| Formula | Symmetry | System | Theory | Remark | Charge-state -2 relaxation volume, Fermi level pinned to the valence band edge [Å^3] | Relaxation volume for q = -2, E$_F$ at the CBM [Å^3] |
|---|---|---|---|---|---|---|
| monoclinic HfO$_2$ | P2$_1$/c, No. 14 | O interstitial complexed with a Nb atom occupying a Hf lattice site, lowest formation energy configuration for each q | DD-r2SCAN | not checked against measurements | 3.0 | 0.5 |